At the SevenNet-l3i5 (machine-learned potential) level, Ba2CaSnTe4 (P2/m) shows a B0 of 30 GPa.

At the PET-MAD-S 1.6 (machine-learned potential) level, RbKPdBr3Cl (Pm) shows a B0 of 12 GPa.

At the r²SCAN level, CaMg2P2 (P-3m1) shows a B0 of 62 GPa.

According to SevenNet-0 (machine-learned potential), KLiPdF6 (P312) has a B0 of 27 GPa.

According to HSE06, Zr5Hg (P4/mmm) has a B0 of 95 GPa.

According to SevenNet-l3i5 (machine-learned potential), Sc3CuAl2 (P4/mmm) has a B0 of 84 GPa.

At the PBEsol level, Mn2Sn (I4/mmm) shows a B0 of 133 GPa.

According to PET-OMAD-S (machine-learned potential), L10 VPt has a B0 of 254 GPa.

At the PBEsol level, La6Sb3Se2S (C2/m) shows a B0 of 66 GPa.

According to SevenNet-0 (machine-learned potential), Sc3Ti3Ru2Al4 (I4/mmm) has a B0 of 107 GPa.

At the PBEsol+U+D3(BJ)-ATM level, VNbO5 (P4/nmm) shows a B0 of 63 GPa.

According to PET-MAD-S 1.6+D3(BJ) (machine-learned potential), TaRuP (F-43m) has a B0 of 228 GPa.

At the PBEsol level, HfNb3CN3 (Pm-3m) shows a B0 of 318 GPa.

According to MACE-MPA-0 (machine-learned potential), InGa3Al2P6 (P3m1) has a B0 of 80 GPa.

At the MACE-MPA-0 (machine-learned potential) level, AuNi2Si (I4/mcm) shows a B0 of 145 GPa.

According to PBEsol, Hf2AlN MAX phase has a B0 of 164 GPa.